cubic MnNi6As [Fm-3m]
functional: G0W0@PBEsol
inelastic lifetime τ of 2 eV electrons from PBEsol-based G0W0: 4.2 fs
electron λ_inel (2 eV, G₀W₀ on PBEsol): 1.9 nm
electron λ_inel (5 eV, G₀W₀ on PBEsol): 1.1 nm
hole lifetime at 2 eV (G0W0 on PBEsol): 1.9 fs
inelastic mean free path λh for holes at 2 eV from one-shot GW with a PBEsol starting point: 0.3 nm
ratio of majority-spin to minority-spin electron inelastic mean free paths at 2 eV (G0W0 on PBEsol): 4.5